Computed values

At the RPBE level, the (325̄2) twin boundary of TaN in its WC-type structure (remark: not checked against measurements) shows a grain boundary energy per unit area of 2.442 J/m^2.
At the HISS level, a stack of amorphous HfO2 on monolayer MoS2 (interface-2) (remark: one small model of the interface; the same calculation in HSE06 missed its lab check) shows a valence band offset (VBM of monolayer MoS2 less that of amorphous HfO2) of 1.33 eV and a conduction band offset (CBM of amorphous HfO2 less that of monolayer MoS2) of 2.88 eV.
According to scalar-relativistic r2SCAN, the isolated neutral H–Sc diatomic system (lowest of the calculated electronic states) has an energy of the HOMO with the atoms 0.25 Å apart of -2.63 eV, an energy of the HOMO with the atoms 0.3 Å apart of -2.51 eV, an energy of the HOMO with the atoms 0.35 Å apart of -2.49 eV, an energy of the HOMO with the atoms 0.4 Å apart of -4.10 eV, an energy of the HOMO with the atoms 0.45 Å apart of -4.13 eV and an energy of the HOMO with the atoms 0.5 Å apart of -4.16 eV.
According to HSE06 on r2SCAN+rVV10 geometries, Pca2₁ Hf₀.₅Zr₀.₅O₂ with 6.25% Ti on the cation sites ((111) layer under equibiaxial strain of -2%, one Hf₁₅Zr₁₅Ti₂O₆₄ special quasi-random cell, domain-wall-free switching with interchange of spacer and polar sublayers) (remark: not checked against measurements) has a switching barrier E_b of 36.1 meV per formula unit.